Calculated properties

bilayer of α-In2Se3-type In2S3 (fourfold side up) on α-In2Se3-type In2S3 (fourfold side down) with its upper layer shifted 7/12 of the cell's long diagonal from AbBcA AbCcA stacking, sites lettered from the bottom, anions in capitals, AbBcA BcAaB is at 1/3 / r2SCAN+rVV10 (remark: not checked against measurements) / energy relative to AbBcA BcAaB stacking: 9.70 meV per unit cell / interlayer spacing between the facing atomic planes: 3.082 Å